formula  symmetry  case  expt.  method  remark  result
PtRhCo2  P2/m  -  -  LDA  -  density of states within about 0.2 eV of the Fermi energy 1.526 states/eV per atom; average electron speed at the Fermi level 2.247 10⁵ m/s; spin polarization around the Fermi energy -54.74 %; largest on-site spin moment 1.851 Bohr magnetons
fcc cobalt metal  -  -  Debye temperature = 410 K (cubic)  PBEsol  -  θD^el 531.0 K
Hf5C2N3  I4/mmm  -  -  PW91  doubtful: it includes the strain energy of another functional's geometry  heat of formation -1.50 eV/atom
Li2SrNb2O7  I4/mmm  +1.5% uniaxial strain along [001], other dimensions held  -  HSE06@PBE  -  theoretical electronic band gap 3.48 eV
AlB5As6  P-6m2  -  -  PBE+D3(BJ)  -  electron band mass 0.41 m_0
AuAlO2  R-3m  -  -  HSE06  -  theoretical electronic band gap 1.71 eV
Zn4InScO7  P6_3/mmc  -  -  PBEsol  doubtful: it includes the strain energy of another functional's geometry  heat of formation -1.85 eV/atom
CuSnO2  -  sheet  -  PBE  doubtful  E_vac − EF 5.12 eV